First-principles data

monoclinic P21/c HfO2 with 6.25% cation-site Al doping and 1.56% of O sites vacant for charge compensation, clamped to the polar phase's (001) plane at +1% biaxial strain, in its own lowest orientation, one quasi-random Hf30Al2O63 cell; HSE06 on r²SCAN+rVV10 geometries (remark: not checked against measurements); total energy relative to the ferroelectric orthorhombic (Pca2_1) film: -59.1 meV per formula unit
antipolar Pbca phase of HfO2 with Ba substituted on 3.12% of the cation sites and 1.56% of the O sites vacant for charge compensation, clamped to the polar phase's (111) plane at 0% biaxial strain, in its own lowest orientation, one quasi-random Hf31BaO63 cell; r²SCAN+rVV10 (remark: not checked against measurements); total energy relative to the ferroelectric orthorhombic (Pca2_1) film: -19.1 meV per formula unit
antipolar Pbca phase of Hf0.5Zr0.5O2 with Sc substituted on 6.25% of the cation sites and 1.56% of the O sites vacant for charge compensation, clamped to the polar phase's (111) plane at -1% biaxial strain, in its own lowest orientation, one quasi-random Hf15Zr15Sc2O63 cell; LDA (remark: not checked against measurements); total energy relative to the ferroelectric orthorhombic (Pca2_1) film: -14.8 meV per formula unit
antipolar orthorhombic (Pbca) HfO2 with Si on 6.25% of the cation sites, clamped to the polar phase's (001) plane at +1% biaxial strain, in its own lowest orientation, one quasi-random Hf30Si2O64 cell; LDA (remark: not checked against measurements; the polar phase is strongly distorted); total energy relative to the ferroelectric orthorhombic (Pca2_1) film: 22.7 meV per formula unit
antipolar Pbca phase of HfO2 with Mg substituted on 3.12% of the cation sites and 1.56% of the O sites vacant for charge compensation, clamped to the polar phase's (111) plane at -3% biaxial strain, in its own lowest orientation, one quasi-random Hf31MgO63 cell; GGA-PBEsol (remark: not checked against measurements); total energy relative to the ferroelectric orthorhombic (Pca2_1) film: -23.3 meV per formula unit
P21/c ZrO2 with 6.25% of the cations replaced by Ce, clamped to the polar phase's (001) plane at 0% biaxial strain, in its own lowest orientation, one quasi-random Zr30Ce2O64 cell; LDA (remark: not checked against measurements); total energy relative to the ferroelectric orthorhombic (Pca2_1) film: -20.8 meV per formula unit
Ti-doped antipolar orthorhombic Pbca ZrO2 with 6.25% of the cation sites occupied by Ti, clamped to the polar phase's (001) plane at +3% biaxial strain, in its own lowest orientation, one quasi-random Zr30Ti2O64 cell; LDA (remark: not checked against measurements); total energy relative to the ferroelectric orthorhombic (Pca2_1) film: -16.5 meV per formula unit
monoclinic P21/c ZrO2 with 6.25% cation-site Y doping and 1.56% of O sites vacant for charge compensation, clamped to the polar phase's (111) plane at +2% biaxial strain, in its own lowest orientation, one quasi-random Zr30Y2O63 cell; LDA (remark: not checked against measurements); total energy relative to the ferroelectric orthorhombic (Pca2_1) film: -0.4 meV per formula unit
monoclinic P21/c ZrO2 with 3.12% cation-site Sr doping and 1.56% of O sites vacant for charge compensation, clamped to the polar phase's (001) plane at -1% biaxial strain, in its own lowest orientation, one quasi-random Zr31SrO63 cell; LDA (remark: not checked against measurements); total energy relative to the ferroelectric orthorhombic (Pca2_1) film: -17.1 meV per formula unit
cerium-doped Hf0.5Zr0.5O2 in the polar Pca2_1 phase, Ce on 6.25% of cation sites, clamped to the polar phase's (111) plane at -2% biaxial strain, in its own lowest orientation, one quasi-random Hf15Zr15Ce2O64 cell; GGA-PBEsol (remark: not checked against measurements); total energy relative to the ferroelectric orthorhombic (Pca2_1) film: -0.3 meV per formula unit
Mg-doped polar orthorhombic ZrO2 (Pca2₁) with Mg on 3.12% of cation sites and charge-compensating vacancies on 1.56% of O sites, clamped to the polar phase's (111) plane at +3% biaxial strain, in its own lowest orientation, one quasi-random Zr31MgO63 cell; LDA (remark: not checked against measurements; the polar phase is strongly distorted; the best-oriented polar phase is strongly distorted); total energy relative to the ferroelectric orthorhombic (Pca2_1) film: 0.0 meV per formula unit
antipolar Pbca phase of Hf0.5Zr0.5O2 with Mg substituted on 3.12% of the cation sites and 1.56% of the O sites vacant for charge compensation, clamped to the polar phase's (111) plane at +2% biaxial strain, in its own lowest orientation, one quasi-random Zr16Hf15MgO63 cell; r²SCAN (remark: not checked against measurements); total energy relative to the ferroelectric orthorhombic (Pca2_1) film: 2.9 meV per formula unit
La-doped polar orthorhombic Hf0.5Zr0.5O2 (Pca2₁) with La on 6.25% of cation sites and charge-compensating vacancies on 1.56% of O sites, clamped to the polar phase's (001) plane at -3% biaxial strain, in its own lowest orientation, one quasi-random Hf15Zr15La2O63 cell; r²SCAN (remark: not checked against measurements); total energy relative to the ferroelectric orthorhombic (Pca2_1) film: -54.7 meV per formula unit
tetragonal (P42/nmc) HfO2 with Ce on 6.25% of the cation sites, clamped to the polar phase's (111) plane at 0% biaxial strain, in its own lowest orientation, one quasi-random Hf30Ce2O64 cell; HSE06 on r²SCAN+rVV10 geometries (remark: the same calculation in r2SCAN+rVV10 missed its lab check); total energy relative to the ferroelectric orthorhombic (Pca2_1) film: 64.9 meV per formula unit
Gd-doped polar orthorhombic Hf0.5Zr0.5O2 (Pca2₁) with Gd on 6.25% of cation sites and charge-compensating vacancies on 1.56% of O sites, clamped to the polar phase's (001) plane at -3% biaxial strain, in its own lowest orientation, one quasi-random Hf15Zr15Gd2O63 cell; GGA-PBEsol (remark: not checked against measurements); total energy relative to the ferroelectric orthorhombic (Pca2_1) film: -58.8 meV per formula unit
monoclinic polymorph of Hf0.5Zr0.5O2 (space group P21/c), clamped to the polar phase's (111) plane at +2% biaxial strain, in its own lowest orientation, one quasi-random Hf16Zr16O64 cell; HSE06 on r²SCAN+rVV10 geometries (remark: not checked against measurements); total energy relative to the ferroelectric orthorhombic (Pca2_1) film: -10.6 meV per formula unit
monoclinic P21/c HfO2 with 3.12% cation-site Ca doping and 1.56% of O sites vacant for charge compensation, clamped to the polar phase's (001) plane at -3% biaxial strain, in its own lowest orientation, one quasi-random Hf31CaO63 cell; HSE06 on r²SCAN+rVV10 geometries (remark: not checked against measurements); total energy relative to the ferroelectric orthorhombic (Pca2_1) film: -47.7 meV per formula unit
Ca-doped polar orthorhombic ZrO2 (Pca2₁) with Ca on 3.12% of cation sites and charge-compensating vacancies on 1.56% of O sites, clamped to the polar phase's (001) plane at -3% biaxial strain, in its own lowest orientation, one quasi-random Zr31CaO63 cell; GGA-PBEsol (remark: not checked against measurements); total energy relative to the ferroelectric orthorhombic (Pca2_1) film: -58.2 meV per formula unit
monoclinic (P21/c) HfO2, clamped to the polar phase's (101) plane at +1% biaxial strain, in its own lowest orientation; r²SCAN+rVV10 (remark: not checked against measurements; the monoclinic phase is strongly distorted); total energy relative to the ferroelectric orthorhombic (Pca2_1) film: 76.4 meV per formula unit
Hf0.5Zr0.5O2 in the tetragonal P42/nmc structure with Ga replacing 6.25% of the cations, charge-balanced by vacancies on 1.56% of the O sites, clamped to the polar phase's (111) plane at 0% biaxial strain, in its own lowest orientation, one quasi-random Hf15Zr15Ga2O63 cell; r²SCAN (remark: the same calculation in r2SCAN+rVV10 missed its lab check; the tetragonal cell is distorted, and is tetragonal only on average); total energy relative to the ferroelectric orthorhombic (Pca2_1) film: 15.7 meV per formula unit
Ge-doped antipolar orthorhombic Pbca Hf0.5Zr0.5O2 with 6.25% of the cation sites occupied by Ge, clamped to the polar phase's (111) plane at +2% biaxial strain, in its own lowest orientation, one quasi-random Hf15Zr15Ge2O64 cell; GGA-PBEsol (remark: not checked against measurements); total energy relative to the ferroelectric orthorhombic (Pca2_1) film: 34.0 meV per formula unit
tetragonal (P42/nmc) ZrO2 with Sc on 6.25% of the cation sites and compensating vacancies on 1.56% of the O sites, clamped to the polar phase's (111) plane at +1% biaxial strain, in its own lowest orientation, one quasi-random Zr30Sc2O63 cell; HSE06 on r²SCAN+rVV10 geometries (remark: the same calculation in r2SCAN+rVV10 missed its lab check); total energy relative to the ferroelectric orthorhombic (Pca2_1) film: 17.8 meV per formula unit
silicon-doped Hf0.5Zr0.5O2 in the polar Pca2_1 phase, Si on 6.25% of cation sites, clamped to the polar phase's (111) plane at -2% biaxial strain, in its own lowest orientation, one quasi-random Hf15Zr15Si2O64 cell; GGA-PBEsol (remark: not checked against measurements); total energy relative to the ferroelectric orthorhombic (Pca2_1) film: 0.0 meV per formula unit
antipolar orthorhombic (Pbca) HfO2 with Ti on 6.25% of the cation sites, clamped to the polar phase's (111) plane at -1% biaxial strain, in its own lowest orientation, one quasi-random Hf30Ti2O64 cell; HSE06 on r²SCAN+rVV10 geometries (remark: not checked against measurements); total energy relative to the ferroelectric orthorhombic (Pca2_1) film: -16.9 meV per formula unit